Computed values

(11-20)-oriented rhombohedral Cu2NiCo surface (#166), thickness t = 3.7 Å; r²SCAN+SOC; near-Fermi-level density of states (DOS, window half-width ≈ 0.2 eV) 0.628 states/eV per atom; highest spin moment of any atom 2.028 Bohr magnetons; highest atom-resolved orbital moment m_L in absolute value 0.092 Bohr magnetons
(100)-oriented orthorhombic Rh2Ge surface (#62), thickness t = 5.4 Å; r2SCAN; near-Fermi-level density of states (DOS, window half-width ≈ 0.2 eV) 0.794 states/eV per atom
tetragonal ordered Hf0.8Zr0.2C (#139); HSE12s; near-Fermi-level density of states (DOS, window half-width ≈ 0.2 eV) 0.091 states/eV per atom
(010)-oriented monoclinic TiZr2N2 surface (#12), thickness t = 9.2 Å; HSE06; near-Fermi-level density of states (DOS, window half-width ≈ 0.2 eV) 0.308 states/eV per atom
TiCoSn (P63/mmc); LDA; near-Fermi-level density of states (DOS, window half-width ≈ 0.2 eV) 0.876 states/eV per atom
Mg5Zr4, (101) film, about 8 Å thick ({103} on the underlying tetragonal axes); vdW-DF3-opt1; near-Fermi-level density of states (DOS, window half-width ≈ 0.2 eV) 1.132 states/eV per atom
Sb4SeTe5 (Imm2); HSE06; near-Fermi-level density of states (DOS, window half-width ≈ 0.2 eV) 0.581 states/eV per atom
YbTl3, (111) film, about 8 Å thick, with Pt for the outermost Tl; HSE06 (remark: doubtful); near-Fermi-level density of states (DOS, window half-width ≈ 0.2 eV) 0.354 states/eV per atom
(010)-oriented orthorhombic Rh5Si3 surface (#55), thickness t = 5.1 Å; OFR2; near-Fermi-level density of states (DOS, window half-width ≈ 0.2 eV) 0.672 states/eV per atom
tetragonal Zn2Co5Fe (#139); PBEsol; near-Fermi-level density of states (DOS, window half-width ≈ 0.2 eV) 0.799 states/eV per atom; degree of spin polarisation around E_F -52.65 %; modulus of rigidity (Hill average) 70.07 GPa; E_VRH 187.7 GPa; C11 345.3 GPa; C12 62.67 GPa
(11-20)-oriented hexagonal GaV4GeC2 surface (#187), thickness t = 4.4 Å; HSE12; near-Fermi-level density of states (DOS, window half-width ≈ 0.2 eV) 0.117 states/eV per atom
(010)-oriented monoclinic TaSrBa2O6 surface (#12), thickness t = 6.0 Å; r2SCAN; near-Fermi-level density of states (DOS, window half-width ≈ 0.2 eV) 0.892 states/eV per atom
(110)-oriented tetragonal Al5Sc4Mg surface (#123), thickness t = 6.7 Å; r2SCAN; near-Fermi-level density of states (DOS, window half-width ≈ 0.2 eV) 0.700 states/eV per atom
PdAu2Sn2 (C2/c); rev-vdW-DF2 (remark: doubtful); near-Fermi-level density of states (DOS, window half-width ≈ 0.2 eV) 0.354 states/eV per atom
B8 AlP; rVV10; near-Fermi-level density of states (DOS, window half-width ≈ 0.2 eV) 0.164 states/eV per atom; average v_F 6.135 10⁵ m/s
AlAg5, (10-10)-oriented film, t_film ≈ 9 Å, surface ∥ parent {11-20}_hex, Cu replacing the outermost Ag; vdW-DF3-opt1 (remark: doubtful); near-Fermi-level density of states (DOS, window half-width ≈ 0.2 eV) 0.353 states/eV per atom
(100)-oriented tetragonal Pd3Pt4Sb surface (#139), thickness t = 7.9 Å; PBEsol; near-Fermi-level density of states (DOS, window half-width ≈ 0.2 eV) 1.133 states/eV per atom
monoclinic B3NPAs (#8); r2SCAN; near-Fermi-level density of states (DOS, window half-width ≈ 0.2 eV) 0.074 states/eV per atom
tetragonal RhTa2Zr2 (#139); vdW-DF-C09; near-Fermi-level density of states (DOS, window half-width ≈ 0.2 eV) 0.984 states/eV per atom
Ag2Al (P21/m), (010) surface, 10.4 Å film; PBEsol (remark: doubtful); near-Fermi-level density of states (DOS, window half-width ≈ 0.2 eV) 0.265 states/eV per atom
monoclinic Mo2NbS5Se (#8), two-dimensional structure, 1L; N12; near-Fermi-level density of states (DOS, window half-width ≈ 0.2 eV) 0.341 states/eV per atom
Co4Pt4Ni (I4/mmm); LDA; near-Fermi-level density of states (DOS, window half-width ≈ 0.2 eV) 1.036 states/eV per atom; degree of spin polarisation around E_F -35.20 %; highest spin moment of any atom 1.708 Bohr magnetons
UGe3 (Pm-3m); PBEsol+SOC; near-Fermi-level density of states (DOS, window half-width ≈ 0.2 eV) 1.192 states/eV per atom; average v_F 2.520 10⁵ m/s
CaPdAs2 (Cmcm); optB88-vdW; near-Fermi-level density of states (DOS, window half-width ≈ 0.2 eV) 0.351 states/eV per atom
Ir3CuAl4 (P4/mmm), (110) surface, 6.3 Å film; HSE06; near-Fermi-level density of states (DOS, window half-width ≈ 0.2 eV) 0.368 states/eV per atom
Ag6La5Sr, (010)-oriented film, around 8 Å thick, {110} surface in the parent cubic setting, substitutional Au on the outermost Ag sites; vdW-DF-cx; near-Fermi-level density of states (DOS, window half-width ≈ 0.2 eV) 0.980 states/eV per atom
orthorhombic CuPdSc (#63); PBEsol; near-Fermi-level density of states (DOS, window half-width ≈ 0.2 eV) 0.728 states/eV per atom; modulus of rigidity (Hill average) 41.12 GPa; E_VRH 111.4 GPa; Hill-averaged Poisson ratio 0.354; longitudinal sound velocity v_l (polycrystalline) 4.942 km/s; transverse wave speed c_T in a polycrystalline solid 2.346 km/s
Ag4In5, (100) film, about 10 Å thick, with Au for the outermost In; rev-vdW-DF2 (remark: doubtful: the cells may differ in a second way, such as a distortion that only some of them made, so their differences needn't come from the stated change); near-Fermi-level density of states (DOS, window half-width ≈ 0.2 eV) 0.448 states/eV per atom
(100)-oriented monoclinic AlPd8Fe2 surface (#12), thickness t = 6.6 Å; GAM; near-Fermi-level density of states (DOS, window half-width ≈ 0.2 eV) 0.697 states/eV per atom; degree of spin polarisation around E_F -48.94 %; highest spin moment of any atom 3.441 Bohr magnetons
(100)-oriented tetragonal Ga2MoTa2 surface (#127), thickness t = 6.7 Å; PBEsol; near-Fermi-level density of states (DOS, window half-width ≈ 0.2 eV) 0.865 states/eV per atom
Mg3In2Ga, (010) film, about 14 Å thick ({110} on the underlying tetragonal axes), with Al for the outermost Ga; PBEsol (remark: doubtful); near-Fermi-level density of states (DOS, window half-width ≈ 0.2 eV) 0.435 states/eV per atom
(11-20)-oriented trigonal InCuAgAu surface (#156), thickness t = 6.0 Å; SOGGA (remark: doubtful); near-Fermi-level density of states (DOS, window half-width ≈ 0.2 eV) 0.358 states/eV per atom